Calculated properties

Compound	Case	Method	Remark	Result
amorphous InGaZnO4 of low density (4.75 g/cm³)	Ga atom (bonded to 4 O; 3.01 Å from the defect) at an O vacancy holding two H (charge 0; as two H on metals; the missing O was bonded to 2 In, 1 Ga and 1 Zn; nearest metals In at 2.0 Å, Ga at 2.3 Å, In at 2.5 Å, Zn at 2.5 Å and Zn at 3.4 Å)	r2SCAN	such values missed their lab check; a learned potential made the glass	quadrupole coupling C_Q of ⁷¹Ga -20.0 MHz; field-gradient asymmetry η 0.34
α-cristobalite SiO2(101) with 2.4 OSiMe3 and 2.4 OH per nm²	Cl atom (in Cl3Hf; bonded to Hf; one of 3 alike) of the adsorbed product of the step O-H* + HfCl4 → O-HfCl3* + HCl, coverage 0.61 per nm²	r2SCAN on r2SCAN+rVV10 geometries	one of several forms of this termination; the product may have lower forms	Bader charge of Cl (ground state) -0.57 e; Bader charge of Cl (with the core hole, counting its charge) 0.10 e; adsorbate's gain of Bader electrons with the core hole (which overstates the charge transfer) 0.17; range of the initial-state Cl 2p3/2 shifts over the like atoms (highest less lowest) 0.16 eV
Si	interstitial chromium (Crᵢ), overall spin moment 5 μB when the defect charge is +1, 4 μB when it is 0	r2SCAN	such barriers missed their lab check, and real ones can be far lower	Marcus capture barrier (electron capture at charge +1) 0.00 eV
bare monoclinic HfO2(-111)	ordered monolayer of the sulfonic acid C12H26O3S (R-SO3H → RSO3* + H*, R = dodecyl, H* on a surface anion), 2.29 molecules per nm², 1 per cell	rev-vdW-DF2	this kind of calculation missed its lab check	monolayer thickness (from the uncoated surface's top atom to the molecules', not counting H) 8.0 Å